Simulation summary

We ran r2SCAN+rVV10 on the (010) surface of FeAsSe [P21/c] (11.6 Å film) and found that its surface energy is 1.41 J/m².

We ran HSE06 on a (100)-oriented orthorhombic Bi2SSe2 surface [Pnma] (11.5 Å film) and found that its surface energy is 0.08 J/m².

When a (100)-oriented tetragonal Al2BaGe2 surface [I4/mmm] (8.5 Å film) is calculated with HSE06 (remark: doubtful: it includes the strain energy of another functional's geometry), the surface energy is 0.79 J/m².

We ran TM on a (10-10)-oriented trigonal Au2Pt surface [P-3m1] (12.2 Å film) (remark: doubtful: it includes the strain energy of another functional's geometry) and found that its surface energy is 1.67 J/m².

We ran r2SCAN+rVV10 on the (110) surface of β-Co2As2O7 [C2/m] (5.0 Å film) and found that its surface energy is 0.75 J/m².

We ran r2SCAN+rVV10 on the (100) surface of Zr2CoGa [P21/m] (10.2 Å film) (remark: doubtful: it includes the strain energy of another functional's geometry) and found that its surface energy is 1.64 J/m².

We ran PET-OMat-S (machine-learned potential) on the (10-10) surface of La6ZnBi2 [P-62m] (15.0 Å film) and found that its surface energy is 0.62 J/m².

When the (100) surface of Ta4W [I4/m] (10.9 Å film) is calculated with PET-OMat-S (machine-learned potential), the surface energy is 2.79 J/m².

When the (001) surface of Mg5Pd6Sn [P2/m] (19.9 Å film) is calculated with HSE03 (remark: doubtful: it includes the strain energy of another functional's geometry), the surface energy is 1.17 J/m².

When the (101) surface of LaRhAsF [P4/nmm] (10.9 Å film) is calculated with r2SCAN+SOC, the surface energy is 0.97 J/m².

When the (110) surface of Sc2InAlN4 [P4/mmm] (4.4 Å film) is calculated with MACE-MPA-0+D3(BJ) (machine-learned potential), the surface energy is 1.31 J/m².

We ran PBEsol on a (0001)-oriented C40 TiSi2 surface (10.9 Å film) and found that its surface energy is 2.01 J/m².

When a (001)-oriented monoclinic MgNaRbO2 surface [C2/c] (4.6 Å film) is calculated with r2SCAN, the surface energy is 0.75 J/m².

We ran PBEsol on the (100) surface of Ba3GeO [Pnma] (11.3 Å film) and found that its surface energy is 0.46 J/m².

When a (100)-oriented tetragonal Sn2Zn2Ca surface [I4/mmm] (4.5 Å film) is calculated with WC (remark: doubtful: it includes the strain energy of another functional's geometry), the surface energy is 0.72 J/m².

We ran PET-OMat-S (machine-learned potential) on a (010)-oriented orthorhombic ordered Hf0.5Zr0.5N surface [Pmmn] (9.0 Å film) and found that its surface energy is 1.16 J/m².

We ran PBEsol on a (11-20)-oriented rhombohedral NiTi3S6 surface [R-3] (11.5 Å film) and found that its surface energy is 0.72 J/m².

When a (110)-oriented cubic GaAgPtMg surface [F-43m] (6.7 Å film) is calculated with HISS (remark: doubtful: it includes the strain energy of another functional's geometry), the surface energy is 0.96 J/m².

We ran PET-OMat-S (machine-learned potential) on the (001) surface of NdTeCl [P4/nmm] (8.0 Å film) and found that its surface energy is 0.36 J/m².

When a (110)-oriented cubic PtLa surface [Fm-3m] (12.6 Å film) is calculated with r2SCAN+SOC, the surface energy is 1.07 J/m².

We ran EAM (force field) on the (100) surface of TiAgAl2 [I-4m2] (9.7 Å film) and found that its surface energy is 1.05 J/m².

When a (11-20)-oriented hexagonal RuNbZrC surface [P-6m2] (4.7 Å film) is calculated with HSE12s (remark: doubtful: it includes the strain energy of another functional's geometry), the surface energy is 2.43 J/m².

When a (11-20)-oriented hexagonal AuCaAs surface [P-6m2] (15.2 Å film) is calculated with rev-vdW-DF2 (remark: doubtful: it includes the strain energy of another functional's geometry), the surface energy is 0.91 J/m².

We ran PBEsol on a (001)-oriented monoclinic TiLaO3 surface [C2/m] (11.7 Å film) and found that its surface energy is 1.49 J/m².